First-principles data

LAK on r²SCAN geometries predicts that an H atom (of a hydroxyl; nearest O at 0.977 and 1.91 Å; its O has Ga at 1.89 Å (which has 4 O), In at 2.17 Å (5 O)) at interstitial H (charge +1; as a hydroxyl; nearest metals Ga at 2.5 Å, Ga at 2.7 Å, In at 2.8 Å, Ga at 3.3 Å and Ga at 3.9 Å) in amorphous InGaZnO4 of low density (4.75 g/cm³) (remark: such values missed their lab check, which had only other elements; a learned potential made the glass; includes a lasting rearrangement of the glass) has a ²H quadrupole coupling constant C_Q of 0.258 MHz and an asymmetry parameter of the nuclear quadrupole interaction of 0.05.